{"compound": "β-Si3N4(0001) with 6.0 Si-H and 6.0 NH per nm²", "system": "reaction Si-H* + SiMe3(NMe2) → Si-NMe2* + SiHMe3 (SiMe3(NMe2) = (dimethylamino)trimethylsilane), 1.50 nm² cell, gas at 10 Pa", "method": "transition-state theory on HSE06-D3(BJ)//r2SCAN+rVV10", "remark": "r2SCAN+rVV10 missed its lab check on sticking probabilities; with estimated vibrations", "base-10 logarithm of the per-site net rate in s⁻¹ at 150 °C, assuming no competing reactions": -21.6, "base-10 logarithm of the per-site net rate in s⁻¹ at 250 °C, assuming no competing reactions": -18.1, "base-10 logarithm of the per-site net rate in s⁻¹ at 350 °C, assuming no competing reactions": -15.7, "base-10 logarithm of the per-site net rate in s⁻¹ at 450 °C, assuming no competing reactions": -14.0}